| crystal | symmetry | system | method | remark | result |
|---|---|---|---|---|---|
| amorphous SiO2 with 4.1 OH per nm² | - | reaction [C8H10O2Si]H* + RuO4 → [C8H10O2Si]ORuO2(OH)* at a full inhibitor layer of trimethoxy(phenyl)silane (bound by SiPh(OMe)3 + H* → SiC8H11O2* + CH4O; 2.1 per nm²), less one molecule per cell,, 1.45 nm² cell | rev-vdW-DF2//r2SCAN+rVV10 | not checked against measurements; a lower path may exist; one patch of a glass that a learned potential made; the reference layer relaxed to a lower form; the slab has a lower form | transition-state energy (relative to the separated reactants) 0.58 eV; activation barrier (from the adsorbed state) 1.05 eV |
| gas-phase reaction Ir(hfac)(chd) + H2 → IrH(chd) + Hhfac | - | chd: 1,3-cyclohexadiene, hfac: hexafluoroacetylacetonato | r2SCAN-D4//PBE0-D3(BJ) | not checked against measurements | reaction enthalpy at 298 K 184.5 kJ/mol |
| Al | Fm-3m | step along [011] on the (100) surface, unreconstructed, one layer high, from the vicinal (3 -1 1) surface with terraces 4.3 Å wide, for the Al atom with 10 neighbours within 3.41 Å | PBEsol | - | outward displacement from the bulk site (normal to the vicinal surface) 0.08 Å; mean change in its bond lengths from the bulk 0.4 % |
| post-reaction complex for the gas-phase ligand metathesis IrF6 + Al(CH3)3 → Ir(CH3)F5 + Al(CH3)2F | - | quartet | PW6B95-D3(BJ)//ωB97X-D3(BJ) | not checked against measurements; strong spin-orbit coupling is left out | enthalpy at 298 K relative to the separated reactants -497.4 kJ/mol |
| dissociation of adsorbed Ru(CO)2 into adsorbed Ru(CO) and adsorbed CO on the Ru/Si-terminated (110) surface of CsCl-type RuSi | - | - | rev-vdW-DF2 | this method puts whole depositions too far uphill | reaction energy (each species adsorbed separately) 0.44 eV |
| gas-phase reaction TaF4(OEt) → TaF4(OH) + C2H4 | - | - | PBE0-D3(BJ) | - | magnitude of the transition state's imaginary frequency 1028 cm-1; C-H distance in the transition state (breaking bond) 1.227 Å; O-C distance in the transition state (breaking bond) 2.226 Å; O-H distance in the transition state (forming bond) 1.598 Å |
| gas-phase reaction ScCp2(vinyl) → ScCp2 + vinyl | - | - | CCSD(T)//PBE0-D3(BJ) | not checked against measurements | bond dissociation enthalpy at 298 K 314.5 kJ/mol |
| a single Pt adatom on Cu(111) | - | - | transition-state theory on PBEsol with r2SCAN+rVV10's prefactor | the same calculation in r2SCAN+rVV10 missed its lab check on barriers; only a scale, as the barrier is under 3 kT | rate per path of hopping in the easiest direction (25 °C) 2.7e+11 s⁻¹; rate per path of hopping in the easiest direction (100 °C) 4e+11 s⁻¹; rate per path of hopping in the easiest direction (250 °C) 6.3e+11 s⁻¹; rate per path of hopping in the easiest direction (400 °C) 8e+11 s⁻¹ |
| indium gallium zinc oxide (ZnInGaO4) | R3m | oxygen vacancies, ordered model, (1 Zn + 3 In)-coordinated O site, neutral, 1e20 defects/cm³ | PBEsol (partly with r2SCAN force constants) + T-matrix and Boltzmann transport | the same calculation in r2SCAN missed its lab check; the real, disordered material conducts heat much less well; a lower structure may have been missed; this charge state may not be the stable one | lattice thermal conductivity at 300 K (perpendicular to c) 17.0 W/(m K); lattice thermal conductivity at 300 K (along c) 12.5 W/(m K) |
| HNMe2 adsorbed on bare Ge(100), with buckled dimers (p(2×2)) | - | coverage 0.78 per nm², intact | ωB97M-V//r2SCAN+rVV10 | the same calculation in r2SCAN+rVV10 missed its lab check | adsorption energy (negative if bound) -1.73 eV |
| amorphous HfO2 with 6.7 OH/nm² | - | ethanol adsorbed, 1.19 nm² cell | r2SCAN+rVV10 | one patch of a glass that a learned potential made | change in the cell's dipole moment on adsorption (positive if its positive end points outward) 0.20 e Å; zero-point correction to the adsorption energy 0.07 eV; harmonic entropy of adsorption (250 °C, 1 bar) -176 J/(mol K) |
| clean GaN(0001)-2×2 with Ga adatoms | - | band of the antisymmetric stretch of H bonded to two Ga (mixed with the symmetric stretch of H bonded to two Ga; one mode per cell) at the reacting site after the step H2(g) → H* + H* (at an adatom and the nearest rest atom (bare Ga and bare Ga)), 1.0 nm² cell | r2SCAN+rVV10 | not checked against measurements; the product may have lower forms | infrared intensity (per cell, field normal to the surface) 11 km/mol |
| CF3CHO on the (0001) surface of ruthenium | - | - | rev-vdW-DF2 | this method missed its lab check | adsorption energy (negative if bound) -1.59 eV; formation energy (against H2O(g), CH4(g), HF(g) and H2(g)) 3.21 eV |
| gaseous RuCpEt(CO)⁺ | - | doublet, cation of: carbonyl(cyclopentadienyl)(ethyl)ruthenium | ωB97X-D3(BJ) | - | Hirshfeld spin population on the ethyl ligand 0.08; Hirshfeld spin population on the carbonyl ligand 0.07 |
| bare TiN(100) | - | WF6 adsorbed on a full inhibitor layer of aniline (bound by aniline → C6H6N* + ½ H2; 4.5 per nm²), less one molecule per cell,, 1.78 nm² cell | transition-state theory on rev-vdW-DF2//r2SCAN+rVV10 | not checked against measurements; it binds more strongly between the inhibitors; the adsorbed precursor is ionized, so this holds only at about one per cell; with estimated vibrations | Arrhenius activation energy of molecular desorption (400 °C) 0.47 eV; log10 of the rate constant of molecular desorption in s⁻¹ (250 °C) 10.9; log10 of the rate constant of molecular desorption in s⁻¹ (400 °C) 12.0; log10 of the rate constant of molecular desorption in s⁻¹ (550 °C) 12.6 |
| P42/nmc-phase Hf0.5Zr0.5O2 whose cation sites are 6.25% Ca and whose O sites are 3.12% vacant, the vacancies compensating the dopant | - | clamped to the polar phase's (001) plane at -2% biaxial strain, in its own lowest orientation, one quasi-random Hf15Zr15Ca2O62 cell | PBEsol | not checked against measurements; the tetragonal cell is distorted, and is tetragonal only on average | mean optical permittivity 5.22 |